Calculated properties

1. In3GaN4 (P63mc): DFT-LDA (remark: doubtful: the gap is so narrow that the bands may be inverted) hole eff. mass (directional harmonic avg.) 0.094 mₑ
2. Sc3In2N5 (R-3m), +3% isotropic strain within the (0001) plane: DFT (PBEsol) hole eff. mass (directional harmonic avg.) 0.611 mₑ, ΔE vs. the undeformed cell 27.50 meV per atom, direction-averaged in-plane stress σip (positive for tension) 12.09 GPa
3. BaSrZr2O6 (P4/mmm), +6.75% [100]/[001] shear strain: DFT (PBE) (remark: doubtful) hole eff. mass (directional harmonic avg.) 1.227 mₑ
4. Li2MnCl4 (Cmmm): DFT (PBEsol) (remark: doubtful) hole eff. mass (directional harmonic avg.) 1.923 mₑ
5. WSe3 (P4/ncc), -0.5% isotropic strain within the (001) plane: optB88-vdW hole eff. mass (directional harmonic avg.) 3.913 mₑ, ΔE vs. the undeformed cell 0.614 meV per atom, direction-averaged in-plane stress σip (positive for tension) -0.669 GPa
6. ScTaO4 (P-4m2): DFT (PBE) hole eff. mass (directional harmonic avg.) 1.164 mₑ
7. CdI2, two-dimensional crystal: PW91 hole eff. mass (directional harmonic avg.) 0.752 mₑ
8. ScAgTi2O6 (I-42m): mBJ (remark: doubtful) hole eff. mass (directional harmonic avg.) 1.879 mₑ
9. Sb2SeTe2, two-dimensional crystal, ε_biax = +1.5% in plane: DFT (r2SCAN) hole eff. mass (directional harmonic avg.) 0.630 mₑ
10. Rb2MoO4 (C2/m), uniaxial strain ∥ [100]: +1.5%: DFT (PBE) hole eff. mass (directional harmonic avg.) 4.269 mₑ, stress along the uniaxial loading direction (positive for tension) 0.436 GPa
11. GeSe, two-dimensional crystal: revTPSS hole eff. mass (directional harmonic avg.) 0.114 mₑ
12. Sc2InAl2N5 (R-3m): DFT (PBE) hole eff. mass (directional harmonic avg.) 0.622 mₑ